DFT results

Crystal	Case	Functional	Remark	⁷¹Ga NMR quadrupolar coupling parameter C_Q [MHz]	Quadrupolar asymmetry
glassy InGaZnO₄	Ga atom (with a share of the trapped electrons; neighbours O at 1.90, 1.91 and 1.95 Å; nearest metal In at 2.95 Å; 1.38 Å from the defect) at an O vacancy (charge 0; the missing O was bonded to 3 In and 1 Ga; nearest metals Ga at 1.4 Å, In at 1.9 Å, In at 2.2 Å, In at 2.6 Å and Ga at 3.4 Å)	LAK on r2SCAN geometries	such values missed their lab check; a learned potential made the glass	15.1	0.25